Computed values

a-InGaZnO (In:Ga:Zn = 3:1:1), O atom (bonded to 3 In and 1 Zn; 3.03 Å from the defect) at an O vacancy (charge 0; the missing O was bonded to 4 In; nearest metals In at 1.9 Å, In at 2.3 Å, In at 2.6 Å, In at 2.6 Å and In at 2.8 Å) | r2SCAN meta-GGA (remark: such values missed their lab check; a learned potential made the glass; it may ionize in a larger cell) | nuclear quadrupole coupling constant C_Q of ¹⁷O -1.26 MHz | EFG asymmetry parameter η 0.17
monoclinic HfO₂(010) sandwiched between W(110) electrodes with 5.6 additional O atoms/nm², O atom (bonded to 1 Hf at 2.06 Å and 3 W at 2.08 to 2.19 Å; 2.9 Å from the defect's centre; 1.3 Å outside the electrode's outer plane) at C on O's site (1.5 Å outside the electrode's outer plane) in a stack | r2SCAN meta-GGA (remark: one small model of the interface) | ground-state Bader charge of O -1.28 e